Simulation summary

Compound	Symmetry	Case	Functional	Remark	⁶⁹Ga isotropic hyperfine coupling [MHz]	Dipolar hyperfine coupling T(⁶⁹Ga) (A∥ = A_iso + 2T) [MHz]
hexagonal GaN	-	Na_Ga, charge 0, spin 1, about Cs symmetry, nucleus: Ga with 4 N at 1.93 to 1.94 Å, 1.94 Å from the atom with the most spin, mean of 2 alike, the higher in isotropic coupling's size of 2 such	DD-PBE0 on HSE06 geometries	the isotropic part lacks core polarization	-49.4	0.67
beta-Ga2O3	C2/m	Al on Ga's site next to a vacancy of Ga, charge -1, spin 1, on the Ga site with 4 O at a mean 1.84 Å and the Ga site with 4 O at a mean 1.84 Å, about C2h symmetry, nucleus: Ga with 4 O at 1.82 to 1.86 Å, 4.28 Å from the atom with the most spin, mean of 2 alike	PBEsol on HSE06 geometries	the isotropic part lacks core polarization	-3.73	0.23